Calculated properties

RhPdAs (space group F-43m) / r²SCAN / DOS within ~0.2 eV of E_F 0.593 states/eV per atom / mean Fermi speed 4.362 10⁵ m/s / ħω_p (directional average) 5.095 eV / bulk resistivity × MFP, directional mean 11.86 10⁻¹⁶ Ω m²
RhCu2In (space group I-4m2) / GGA-PBEsol / Debye temperature from elastic constants 301.9 K
Hg4BeS4Te (space group Imm2) / BEEF-vdW / average volume per atom 26.4 Å3/atom
Ti3S2Se4 (space group P-3m1), same cell size and shape as Ge3S2Se4 / rVV10 / softest optical mode frequency at q = 0 (negative if unstable) 20.86 cm-1
Rb2LuScS4 (space group P2/m) / r²SCAN (remark: without LO-TO splitting) / highest phonon wavenumber at q = 0 (without LO–TO splitting) 294 cm-1
AgGa2Ge (space group P4/mmm) / MS-B86bl (remark: doubtful) / mean Fermi speed 11.26 10⁵ m/s
RbBaAs (space group P4/nmm) / r²SCAN / E_f -0.95 eV per atom
Be2CuScTe4 (space group I-42m) / r²SCAN / total (electronic + ionic) dielectric constant 10.4
CsRbK2OI2 (space group I4mm) / N12 (remark: doubtful) / reciprocal of the direction-averaged inverse hole effective mass 2.118 m_e
CdAlSbSe (space group R3m) / WC / CBM effective mass 0.07 m_e
InAl3P2SbAs (space group Amm2) / PET-MAD-S 1.6 (machine-learned potential) / E_f -0.44 eV per atom
Zr4C3O (space group Pm-3m) / r²SCAN / DOS within ~0.4 eV of E_F 0.252 states/eV per atom / highest Γ-point phonon frequency of the simulation cell 525.4 cm-1
PdZnAgCu (space group P4mm) / PET-OMAD-S (machine-learned potential) / average volume per atom 13.9 Å3/atom
GaAl3N4 (space group Amm2), uniaxially strained by +2% along [100] / r²SCAN / longest Ga–neighbour distance in the first coordination sphere 1.951 Å / average transverse strain -0.490 %
TaPt3 (space group P4/mmm) / MS-PBEl / DOS within ~0.2 eV of E_F 0.742 states/eV per atom / mean Fermi speed 5.654 10⁵ m/s
Mg2PtPd (space group P4/mmm) / PET-OMat-S (machine-learned potential) / single-crystal elastic constant C44 69.87 GPa / Poisson's ratio (Hill) 0.294 / polycrystalline longitudinal sound velocity 4.422 km/s / transverse sound velocity v_t of the polycrystalline aggregate 2.390 km/s / Debye temperature from elastic constants 315.3 K
SnPbGe4S2Te4 (space group Cm), +3% biaxial (001) strain at constant perpendicular cell length / HSE / calculated direct gap E_g,dir 1.085 eV / strain energy 10.90 meV/atom / half-trace of the in-plane stress tensor (compression negative) 1.977 GPa
CuAsSe (space group P-3m1) / PET-MAD-S 1.6 (machine-learned potential) / softest optical mode frequency at q = 0 (negative if unstable) 41.16 cm-1
InBiS2 (space group C2/m), at 4 GPa / r²SCAN (remark: doubtful) / DOS within ~0.4 eV of E_F 0.120 states/eV per atom / highest Γ-point phonon frequency of the simulation cell 357.0 cm-1
Ti3Zn2Al (space group Cmmm) / HSE / E_f -0.25 eV per atom
ZrWAlC (space group P-3m1) / r2SCAN+D3(BJ)-ATM / E_f -0.36 eV per atom
TiZrB2 (space group Amm2), same cell size and shape as TiTaB2 / r²SCAN / average nearest-neighbor distance 2.084 Å / mean distance between the zirconium site and the 7 closest atoms 2.430 Å
AgZrRuRh (space group F-43m) / r2SCAN-L / DOS within ~0.2 eV of E_F 1.107 states/eV per atom / mean Fermi speed 2.598 10⁵ m/s
CdZnSSe (space group Pmn21) / r²SCAN / unit cell dimension a 4.073 Å / b-axis lattice constant 7.065 Å / unit-cell parameter c 6.667 Å / ρ_calc 4.999 g/cm³ / average nearest-neighbor distance 2.413 Å / average distance from Zn to its 4 nearest neighbors 2.434 Å